Simulation summary

compound; system; functional; remark; ¹¹⁵In nuclear quadrupole coupling constant (C_Q) [MHz]; EFG asymmetry parameter η
amorphous InGaZnO4 of low density (5.24 g/cm³); "In atom (bonded to 5 O; 3.72 Å from the defect) at interstitial H (charge -1; as H on metal; nearest metals In at 1.8 Å, In at 2.9 Å, Zn at 3.3 Å, In at 3.4 Å and Zn at 3.5 Å)"; r²SCAN; "such values missed their lab check, which had only other elements; a learned potential made the glass; usually not the lowest form at this charge"; 205; 0.46